DFT results

orthorhombic Ti5Si(100) slab (space group No. 65), film 7.8 angstroms in thickness
functional: hybrid DFT (HSE06)
remark: doubtful: it includes the strain energy of another functional's geometry
surface energy σ: 1.9 J/m^2

orthorhombic Mo2RhPt (space group No. 25), neutral Pt vacancy defect (Vac(Pt)), 32-atom supercell, referenced to the pure elements
functional: DFT (PBEsol)
ΔE_f: 3.9 eV